| formula | symmetry | case | functional | remark | result |
|---|---|---|---|---|---|
| Sr2Ca4GeO8 | I4/mmm, tetragonal | - | r²SCAN | - | reciprocal of the direction-averaged inverse hole effective mass 1.133 m_e; max. Γ phonon freq. (computed cell) 566.3 1/cm; ΔE_mix vs. Fm-3m Ca6GeO8 and Fm-3m Sr6GeO8 38.26 meV per atom |
| Rh6ZnGaSn4 | P6/mmm | on the lattice of Co6ZnGaSn4 | GGA-PBEsol | without LO-TO splitting | ω_max(Γ) 417 1/cm |